DFT results

DD-PBE0 on HSE06 geometries predicts that Sn at the Ga position next to an As antisite on the Ga site (Sn_Ga–As_Ga) in GaAs (charge 0, spin 1/2, about Cs symmetry, nucleus: As with 3 As at 2.51 Å, part of the defect and with the most spin) has a quadrupole coupling eQVzz/h of ⁷⁵As of -186 MHz and a net spin on the atom (in its Voronoi cell) of 0.334 electrons.